Computed values

Task: estimate the r²SCAN+rVV10 result for antifluorite dicalcium germanide.
Answer: highest AO figure of merit for longitudinal acoustic waves 27.37 10⁻¹⁵ s³/kg, maximum Brillouin figure of merit n⁷p²/(ρv) 506 10⁻⁹ m² s/kg, pressure dependence of the mean index of refraction d⟨n⟩/dP 2.80 10⁻³ per GPa and maximum stress-optic coefficient 35.18 per TPa